Crystal  Space group  System  Functional  Remark  Magnetic moment [μB/atom]  experiment
Pt8NiAu  P4/m, tetragonal  -  PBEsol+SOC  doubtful  0.00  -
Rh2Cu3  R-3m, rhombohedral  fixed Au2Cu3 cell  AM05+SOC  -  0.37  -
L12 FePt3  -  -1.6% (001) biaxial strain  WC  not the ground state  1.06  unstrained FePt3 (disordered, Fm-3m): saturation moment per atom 1 μB (disordered by plastic deformation, 24.9 at.% Fe)
Fe3PdO  Pm-3m, cubic  -  DFT-PBEsol  -  1.57  -
Rb2RuClBr5  I4mm, tetragonal  -  vdW-DF2  -  0.22  -
NbMoSi4C6  P3m1  -  BLYP  -  0.00  -
V3Cu  Pm-3n, cubic  -  r2SCAN+rVV10  -  0.37  -
Co6In2CN  Fm-3m, cubic  -  AM05  -  0.41  -